crystal & case & method & remark & core-level N 1s binding-energy shift (relative to N bonded to H, C and Si in gaseous SiH2(NHtBu)2) [eV] \\
\hline
α-cristobalite SiO$_2$(101) with 4.9 Q³ silanols/nm² & N atom (in C4H12NO3Si; bonded to H, C and Si; accepting an H bond from O, donating an H bond to O) of the adsorbed product of the step O-SiH2(NHtBu)* + O3 → O-SiH(NHtBu)(OOOH)* (earlier: SiH2(NHtBu)2 binds at O-H and loses NHtBu as tBuNH2), coverage 0.61 × 10¹⁴ cm⁻² & HSE06 ΔSCF on r²SCAN+rVV10 geometries & not checked against measurements; the product may have lower forms & 0.71 \\